Simulation summary

hybrid DFT (HSE06) predicts that Ti2TaNb3 (P3m1) has a theoretical bandgap of 0.00 eV.